Task: estimate the optB88-vdW result for Ti2ZrBa3O9 (No. 123) (+4.5% shear strain between [100] and [001]).
Answer: theoretical band gap 1.7 eV